Calculated properties

GeTiO₄ (100) surface in P4̄2₁m, tetragonal, thickness t = 4.6 Å; DFT-PBE; surface energy: 0.59 J/m2
zinc-blende AlP in F-43m, (110) surface, 3.9 Å film; DFT-PBEsol; surface energy: 0.81 J/m2
scheelite-type ZrGeO₄ (001) surface, thickness t = 13.2 Å; PET-OMat-S+D3(BJ) (machine-learned potential); surface energy: 1.22 J/m2
PtTe2 in P-3m1, (10-10) surface, 10.5 Å film; PET-OMat-S (machine-learned potential); surface energy: 0.51 J/m2
BaSnF6 in R-3, (11-20) surface, 11.4 Å film; PET-OMat-S (machine-learned potential); surface energy: 0.18 J/m2
vacancy-ordered double perovskite Cs₂TeI₆ (111) surface, thickness t = 13.4 Å; DFT-PBE; surface energy: 0.04 J/m2
hexagonal CdTe (112̄0) surface, thickness t = 11.6 Å; PBEsol+D3(BJ); surface energy: 0.47 J/m2
ZrN in P63/mmc, (10-10) surface, 5.5 Å film; PET-OMAD-S (machine-learned potential); surface energy: 2.05 J/m2
Ag-Cu-Al compound AgCu₂Al₃ in P2/m, monoclinic, (110) face, thickness t = 7.1 Å; PET-OMAD-S (machine-learned potential); surface energy: 0.98 J/m2
Ta2NbSi6 in C222, (001) surface, 13.1 Å film; DFT-PBEsol; surface energy: 2.65 J/m2
HgCd2S2Se in P3m1, (11-20) surface, 8.4 Å film; MACE-MPA-0 (machine-learned potential); surface energy: 0.22 J/m2
Co₂NiSi₆ (cobalt nickel silicide) in P3̄m1, trigonal, (101̄0) face, thickness t = 13.1 Å; DFT-PBE (remark: doubtful: it includes the strain energy of another functional's geometry); surface energy: 1.91 J/m2
trigonal LiNbO₃ (112̄0) surface, thickness t = 7.6 Å; SevenNet-0 (machine-learned potential); surface energy: 0.94 J/m2
Ga-Bi compound GaBi in P4/nmm, tetragonal, (001) face, thickness t = 18.8 Å; DFT (LDA) (remark: doubtful: it includes the strain energy of another functional's geometry); surface energy: 0.35 J/m2
ZrTiO₄ (zirconium titanium oxide) in I4̄m2, tetragonal, (100) face, thickness t = 3.9 Å; DFT (LDA) (remark: doubtful: it includes the strain energy of another functional's geometry); surface energy: 0.83 J/m2
NiAgCu2 in P21/m, (010) surface, 5.3 Å film; MACE-MPA-0 (machine-learned potential); surface energy: 1.22 J/m2
Zr₅CN₄ (100) surface in C2/m, monoclinic, thickness t = 14.0 Å; DFT-PBEsol; surface energy: 2.84 J/m2
Nb-Mo compound NbMo in Cmmm, orthorhombic, (100) face, thickness t = 11.3 Å; DFT-PBE; surface energy: 3.08 J/m2
InAlN₂ (indium aluminum nitride) in R3m, rhombohedral, (112̄0) face, thickness t = 9.9 Å; LAK (remark: doubtful: it includes the strain energy of another functional's geometry); surface energy: 1.45 J/m2
PdNiGe₂ (palladium nickel germanide) in P2₁/m, monoclinic, (010) face, thickness t = 7.1 Å; DFT-PBE; surface energy: 1.21 J/m2
Zr2CN in P4/mmm, (110) surface, 11.5 Å film; PET-MAD-S 1.6 (machine-learned potential); surface energy: 1.61 J/m2
delafossite AgAlO2 in R-3m, (11-20) surface, 8.7 Å film; DFT-PBEsol (remark: doubtful: it includes the strain energy of another functional's geometry); surface energy: 1.34 J/m2
orthorhombic NiGe (010) surface, thickness t = 7.0 Å; revPBE (remark: doubtful: it includes the strain energy of another functional's geometry); surface energy: 1.29 J/m2
bcc Fe (001) surface in Im3̄m, cubic, thickness t = 5.6 Å; optB88-vdW (remark: doubtful: it includes the strain energy of another functional's geometry); surface energy: 2.83 J/m2; vs experimental value: Fe (bcc, Im-3m): mean surface energy 2.1 J/m²
GaAl₂NAs₂ (100) surface in Imm2, orthorhombic, thickness t = 3.8 Å; r2SCAN+D3(BJ) (remark: doubtful: it includes the strain energy of another functional's geometry); surface energy: 0.67 J/m2
Ni-Cu-Al compound NiCuAl₃ in P3m1, trigonal, (112̄0) face, thickness t = 4.1 Å; DFT-PBEsol; surface energy: 1.58 J/m2
SrAg₄As₂ (strontium silver arsenide) in R3̄m, rhombohedral, (101̄1) face, thickness t = 11.8 Å; PET-MAD-S 1.6 (machine-learned potential); surface energy: 1.02 J/m2
Mn-Ga-Al compound Mn₂GaAl in Pmmm, orthorhombic, (110) face, thickness t = 6.5 Å; DFT-PBE; surface energy: 1.51 J/m2
InGaNAs (112̄0) surface in R3m, rhombohedral, thickness t = 5.7 Å; PET-MAD-S 1.6 (machine-learned potential); surface energy: 0.80 J/m2
Pt2Mo-type VNi₂ (001) surface, thickness t = 11.3 Å; WC; surface energy: 3.40 J/m2
In₃Ga₂P₃As₂ (010) surface in Cm, monoclinic, thickness t = 4.1 Å; DFT-PBE; surface energy: 0.42 J/m2
ZrS (zirconium sulfide) in P6₃/mmc, hexagonal, (101̄0) face, thickness t = 8.7 Å; DFT (LDA) (remark: doubtful: it includes the strain energy of another functional's geometry); surface energy: 1.54 J/m2